Computed values

Cu5 Pt2(001) surface (C2/c), 17.0 Å film / HSE03 / calculated band gap: 0.00 eV
Re1 S1 Te1 (P-1), atomically thin sheet, 3 layers / HSEsol / calculated band gap: 1.50 eV
ullmannite-type IrBiS / DFT-HSE06 / calculated band gap: 1.46 eV
BaIr2As2 (I4/mmm), (100) surface, 6.1 Å film / HISS+SOC / calculated band gap: 0.00 eV
Al1 Po2 Tl1(101) surface (I4/mcm), 5.4 Å film / DFT-HSE06 / calculated band gap: 1.61 eV
In5Sn2 (C2/m) / DFT-HSE06 / calculated band gap: 0.00 eV
Sb1 Sc1 V1 (Pnma) / HISS / calculated band gap: 0.00 eV
UN2 (Fm-3m) / DFT-HSE06 / calculated band gap: 1.46 eV